DD-PBE0 on HSE06 geometries run on β-silicon nitride (No. 176), point defect Ir_i, spin-1/2 center with charge 0 and roughly C1 symmetry finished: net unpaired spin on all iridium atoms combined = 0.80 electrons, net unpaired spin on all nitrogen atoms combined = 0.20 electrons, net unpaired spin on all silicon atoms combined = 0.00 electrons